orthorhombic BiSnLa2 (Cmcm) by r²SCAN+rVV10 → reflectivity for light of wavelength 450 nm 41 %, reflectivity for light of wavelength 550 nm 42 %, reflectivity for light of wavelength 633 nm 42 %, reflectivity for light of wavelength 650 nm 43 %
SrNiP (P63/mmc) by DFT-r2SCAN → reflectivity for light of wavelength 450 nm 33 %, reflectivity for light of wavelength 550 nm 54 %, reflectivity for light of wavelength 633 nm 50 %, reflectivity for light of wavelength 650 nm 51 %
tetragonal W6VTi (P4/mmm) by DFT-r2SCAN → reflectivity for light of wavelength 450 nm 53 %, reflectivity for light of wavelength 550 nm 55 %, reflectivity for light of wavelength 633 nm 58 %, reflectivity for light of wavelength 650 nm 59 %
LaCu2As2O4Se2 (C2/m) by DFT-r2SCAN → reflectivity for light of wavelength 450 nm 28 %, reflectivity for light of wavelength 550 nm 27 %, reflectivity for light of wavelength 633 nm 29 %, reflectivity for light of wavelength 650 nm 29 %
tetragonal AuRh2Mg3 (P4/mmm) by DFT-r2SCAN → reflectivity for light of wavelength 450 nm 57 %, reflectivity for light of wavelength 550 nm 63 %, reflectivity for light of wavelength 633 nm 67 %, reflectivity for light of wavelength 650 nm 67 %
tetragonal Al2Cu2Ca (I4/mmm) by DFT-r2SCAN → reflectivity for light of wavelength 450 nm 56 %, reflectivity for light of wavelength 550 nm 77 %, reflectivity for light of wavelength 633 nm 77 %, reflectivity for light of wavelength 650 nm 76 %
tetragonal Ir4Y2GeSi3 (P-4m2) by DFT-r2SCAN → reflectivity for light of wavelength 450 nm 43 %, reflectivity for light of wavelength 550 nm 49 %, reflectivity for light of wavelength 633 nm 54 %, reflectivity for light of wavelength 650 nm 54 %
orthorhombic AuTh (Cmcm) by DFT-r2SCAN → reflectivity for light of wavelength 450 nm 54 %, reflectivity for light of wavelength 550 nm 61 %, reflectivity for light of wavelength 633 nm 62 %, reflectivity for light of wavelength 650 nm 62 %
monoclinic RhSi (P21/c) by DFT-r2SCAN → reflectivity for light of wavelength 450 nm 47 %, reflectivity for light of wavelength 550 nm 48 %, reflectivity for light of wavelength 633 nm 50 %, reflectivity for light of wavelength 650 nm 50 %
orthorhombic CuNi2Zr (Pmmn) by DFT-r2SCAN → reflectivity for light of wavelength 450 nm 55 %, reflectivity for light of wavelength 550 nm 54 %, reflectivity for light of wavelength 633 nm 57 %, reflectivity for light of wavelength 650 nm 57 %
Sr2RhGe (R3m) by r²SCAN+rVV10 → reflectivity for light of wavelength 450 nm 51 %, reflectivity for light of wavelength 550 nm 41 %, reflectivity for light of wavelength 633 nm 60 %, reflectivity for light of wavelength 650 nm 64 %
monoclinic Y6Ge2SiSe3 (C2/m) by r²SCAN+rVV10 → reflectivity for light of wavelength 450 nm 33 %, reflectivity for light of wavelength 550 nm 33 %, reflectivity for light of wavelength 633 nm 38 %, reflectivity for light of wavelength 650 nm 38 %
tetragonal Fe2MnV3 (P4/mmm) by DFT-r2SCAN → reflectivity for light of wavelength 450 nm 50 %, reflectivity for light of wavelength 550 nm 48 %, reflectivity for light of wavelength 633 nm 48 %, reflectivity for light of wavelength 650 nm 48 %
BaB2C2 (P4/mbm) by DFT-r2SCAN → reflectivity for light of wavelength 450 nm 20 %, reflectivity for light of wavelength 550 nm 23 %, reflectivity for light of wavelength 633 nm 28 %, reflectivity for light of wavelength 650 nm 30 %
tetragonal PtMoHf6 (I4/mmm) by DFT-r2SCAN → reflectivity for light of wavelength 450 nm 54 %, reflectivity for light of wavelength 550 nm 51 %, reflectivity for light of wavelength 633 nm 50 %, reflectivity for light of wavelength 650 nm 51 %
hexagonal PdTi2P2 (P63/mmc) by DFT-r2SCAN → reflectivity for light of wavelength 450 nm 48 %, reflectivity for light of wavelength 550 nm 47 %, reflectivity for light of wavelength 633 nm 52 %, reflectivity for light of wavelength 650 nm 53 %
SrAgAu2Al (I-4m2) by DFT-r2SCAN → reflectivity for light of wavelength 450 nm 69 %, reflectivity for light of wavelength 550 nm 74 %, reflectivity for light of wavelength 633 nm 74 %, reflectivity for light of wavelength 650 nm 74 %
Zr3Se (Pnma) by DFT-r2SCAN → reflectivity for light of wavelength 450 nm 55 %, reflectivity for light of wavelength 550 nm 54 %, reflectivity for light of wavelength 633 nm 56 %, reflectivity for light of wavelength 650 nm 55 %
tetragonal ZnZr2ScN (P4/mmm) by DFT-r2SCAN → reflectivity for light of wavelength 450 nm 56 %, reflectivity for light of wavelength 550 nm 50 %, reflectivity for light of wavelength 633 nm 49 %, reflectivity for light of wavelength 650 nm 48 %
hexagonal Al3MnSc2 (P63/mmc) by DFT-r2SCAN → reflectivity for light of wavelength 450 nm 50 %, reflectivity for light of wavelength 550 nm 54 %, reflectivity for light of wavelength 633 nm 57 %, reflectivity for light of wavelength 650 nm 57 %
La5Ru3Al2 (I213) by DFT-r2SCAN → reflectivity for light of wavelength 450 nm 56 %, reflectivity for light of wavelength 550 nm 58 %, reflectivity for light of wavelength 633 nm 55 %, reflectivity for light of wavelength 650 nm 55 %
tetragonal BePt2Nb (P4/mmm) by DFT-r2SCAN → reflectivity for light of wavelength 450 nm 49 %, reflectivity for light of wavelength 550 nm 61 %, reflectivity for light of wavelength 633 nm 60 %, reflectivity for light of wavelength 650 nm 59 %
rhombohedral AlCr3Ta2 (R-3m) by DFT-r2SCAN → reflectivity for light of wavelength 450 nm 58 %, reflectivity for light of wavelength 550 nm 60 %, reflectivity for light of wavelength 633 nm 60 %, reflectivity for light of wavelength 650 nm 60 %
tetragonal MoRu2Ge (P4/mmm) by DFT-r2SCAN → reflectivity for light of wavelength 450 nm 56 %, reflectivity for light of wavelength 550 nm 58 %, reflectivity for light of wavelength 633 nm 62 %, reflectivity for light of wavelength 650 nm 63 %
monoclinic TaS5 (P21/m) by r²SCAN+rVV10 → reflectivity for light of wavelength 450 nm 27 %, reflectivity for light of wavelength 550 nm 33 %, reflectivity for light of wavelength 633 nm 32 %, reflectivity for light of wavelength 650 nm 31 %
SrAg6In6 (Immm) by DFT-r2SCAN → reflectivity for light of wavelength 450 nm 70 %, reflectivity for light of wavelength 550 nm 74 %, reflectivity for light of wavelength 633 nm 75 %, reflectivity for light of wavelength 650 nm 75 %
orthorhombic Sn3Rh4Sr2 (Cmce) by DFT-r2SCAN → reflectivity for light of wavelength 450 nm 49 %, reflectivity for light of wavelength 550 nm 53 %, reflectivity for light of wavelength 633 nm 57 %, reflectivity for light of wavelength 650 nm 57 %
tetragonal Pt4TiSc3 (I4/mmm) by DFT-r2SCAN → reflectivity for light of wavelength 450 nm 20 %, reflectivity for light of wavelength 550 nm 55 %, reflectivity for light of wavelength 633 nm 68 %, reflectivity for light of wavelength 650 nm 67 %
orthorhombic Sc2BiTeO8 (Cmmm) by DFT-r2SCAN → reflectivity for light of wavelength 450 nm 18 %, reflectivity for light of wavelength 550 nm 13 %, reflectivity for light of wavelength 633 nm 13 %, reflectivity for light of wavelength 650 nm 15 %
LaNbGa (P4/nmm) by DFT-r2SCAN → reflectivity for light of wavelength 450 nm 55 %, reflectivity for light of wavelength 550 nm 52 %, reflectivity for light of wavelength 633 nm 50 %, reflectivity for light of wavelength 650 nm 50 %
orthorhombic GaInBa3Ge2 (Imm2) by DFT-r2SCAN → reflectivity for light of wavelength 450 nm 45 %, reflectivity for light of wavelength 550 nm 44 %, reflectivity for light of wavelength 633 nm 43 %, reflectivity for light of wavelength 650 nm 43 %
Sr2Ag (C2/m) by DFT-r2SCAN → reflectivity for light of wavelength 450 nm 59 %, reflectivity for light of wavelength 550 nm 63 %, reflectivity for light of wavelength 633 nm 66 %, reflectivity for light of wavelength 650 nm 67 %